| formula | symmetry | theory | result |
|---|---|---|---|
| monoclinic CsPCl4 | C2/m | r2SCAN+rVV10 | valence-band hole effective mass at an angle of 19° to c 3.1 m_0; hole effective mass m_h* at 19° from the (100) normal 6.9 m_0; b-axis hole effective mass 12 m_0 |
| orthorhombic Al2Mo3O12 | - | r2SCAN meta-GGA | b-axis hole effective mass 3.8 m_0; hole effective mass along the c axis 4.1 m_0; a-axis hole effective mass 7.0 m_0 |
| Ca(O2)2 | P2/m | r2SCAN+rVV10 | b-axis hole effective mass 0.80 m_0; a-axis hole effective mass 3.0 m_0 |
| trigonal RaHfTeO6 | P-31c | r2SCAN meta-GGA | basal-plane hole effective mass 2.4 m_0; hole effective mass along the c axis 1.9 m_0 |
| Ca2YPaSb4 | P2/m | r2SCAN+rVV10 | b-axis hole effective mass 0.43 m_0; effective mass of holes in the [101] direction 0.46 m_0; effective mass of holes in the [10−1] direction 2.1 m_0 |
| Ra2CaTe3 | P-3m1 | r2SCAN+rVV10 | basal-plane hole effective mass 0.85 m_0; hole effective mass along the c axis 0.49 m_0 |
| trigonal AcAuAsH | P3m1 | r2SCAN meta-GGA | basal-plane hole effective mass 0.13 m_0; hole effective mass along the c axis 0.51 m_0 |
| monoclinic Tl3UGe2Se6 | C2/m | r2SCAN+rVV10 | effective mass of holes in a direction inclined at 17° to [10−1] 0.52 m_0; b-axis hole effective mass 0.90 m_0; effective mass of holes in a direction inclined at 11° to [101] 1.4 m_0 |
| monoclinic PbCd2ZnF8 | P2/m | r2SCAN meta-GGA | effective mass of holes in a direction inclined at 13° to [10−1] 0.93 m_0; b-axis hole effective mass 3.2 m_0; effective mass of holes in a direction inclined at 12° to [101] 14 m_0 |
| PbVWO6 | C2 | r2SCAN+U | effective mass of holes in a direction inclined at 10° to [10−1] 2.3 m_0; effective mass of holes in a direction inclined at 7° to [101] 3.4 m_0; b-axis hole effective mass 8.6 m_0 |
| C13H4O2S5 | P-1 | r2SCAN+rVV10 | effective mass of holes at 5° to the a-axis 2.7 m_0; effective mass of holes in a direction inclined at 10° to [011] 20 m_0; hole effective mass at 20° from the normal to the ac plane 40 m_0 |
| rhombohedral Pb4HgF10 | R-3m | r2SCAN meta-GGA | basal-plane hole effective mass 4.8 m_0; hole effective mass along the c axis 37 m_0 |
| triclinic C24H22K2O12P4 | P-1 | r2SCAN+rVV10 | effective mass of holes in a direction inclined at 5° to [1−10] 7.2 m_0 |
| triclinic Li2MnV(PO4)2F2 | P-1 | r2SCAN+U | effective mass of holes in a direction inclined at 20° to [10−1] 2.4 m_0; effective mass of holes in a direction inclined at 14° to [1−11] 5.7 m_0 |
| orthorhombic Ba6Ti5S15F | C2221 | r2SCAN meta-GGA | hole effective mass along the c axis 2.2 m_0; b-axis hole effective mass 2.3 m_0; a-axis hole effective mass 2.8 m_0 |
| orthorhombic Ag3NbSe2S2 | Cmm2 | r2SCAN+rVV10 | hole effective mass along the c axis 0.81 m_0; a-axis hole effective mass 0.84 m_0; b-axis hole effective mass 0.85 m_0 |
| tetragonal Sr4GeS5 | I4 | r2SCAN+rVV10 | basal-plane hole effective mass 8.8 m_0; hole effective mass along the c axis 0.77 m_0 |
| triclinic BaCr2AsO10 | P-1 | r2SCAN meta-GGA | effective mass of holes in a direction inclined at 15° to [011] 17 m_0; effective mass of holes in a direction inclined at 6° to [01−1] 41 m_0 |
| tetragonal Nb2Ir2InBi | I-42d | r2SCAN meta-GGA | basal-plane hole effective mass 0.36 m_0; hole effective mass along the c axis 1.1 m_0 |
| orthorhombic BaCaZnO3 | Cmcm | r2SCAN meta-GGA | hole effective mass along the c axis 1.7 m_0; a-axis hole effective mass 2.7 m_0; b-axis hole effective mass 4.5 m_0 |
| monoclinic KThSb2Se6 | P21/c | r2SCAN+rVV10 | effective mass of holes in a direction inclined at 25° to [10−1] 0.40 m_0; effective mass of holes in a direction inclined at 37° to [101] 1.0 m_0; b-axis hole effective mass 2.1 m_0 |
| Rb8Ni3O8 | C2/m | r2SCAN+U | b-axis hole effective mass 7.1 m_0 |
| hexagonal Pr4NS3Cl3 | P63mc | r2SCAN meta-GGA | basal-plane hole effective mass 3.5 m_0; hole effective mass along the c axis 0.81 m_0 |
| trigonal TlFeTeO6 | P-31c | r2SCAN+U | basal-plane hole effective mass 5.7 m_0; hole effective mass along the c axis 12 m_0 |
| monoclinic BaPbSiS4 | P21/m | r2SCAN+rVV10 | effective mass of holes in a direction inclined at 4° to [101] 1.6 m_0; b-axis hole effective mass 1.8 m_0; effective mass of holes in a direction inclined at 12° to [10−1] 7.5 m_0 |
| tetragonal KLi2PS4 | I-42m | r2SCAN meta-GGA | basal-plane hole effective mass 2.3 m_0; hole effective mass along the c axis 1.8 m_0 |
| trigonal RbK3(SeO3)2 | P-3 | r2SCAN meta-GGA | basal-plane hole effective mass 5.6 m_0; hole effective mass along the c axis 4.1 m_0 |
| PaUO4 | I41/amd | r2SCAN+U | basal-plane hole effective mass 6.5 m_0; hole effective mass along the c axis 9.8 m_0 |
| trigonal Sn2GeI6 | P-31m | r2SCAN+rVV10 | basal-plane hole effective mass 1.5 m_0; hole effective mass along the c axis 0.89 m_0 |
| orthorhombic PbCuO2Cl | Cmcm | r2SCAN meta-GGA | a-axis hole effective mass 0.55 m_0; hole effective mass along the c axis 2.4 m_0; b-axis hole effective mass 20 m_0 |
| orthorhombic LiTl2AgTe2 | Ibam | r2SCAN+rVV10 | hole effective mass along the c axis 0.28 m_0; a-axis hole effective mass 0.62 m_0; b-axis hole effective mass 1.3 m_0 |
| TlCuMnCl6 | C2 | r2SCAN+U+rVV10 | effective mass of holes in a direction inclined at 17° to [10−1] 0.60 m_0; b-axis hole effective mass 1.3 m_0; effective mass of holes in a direction inclined at 18° to [101] 6.2 m_0 |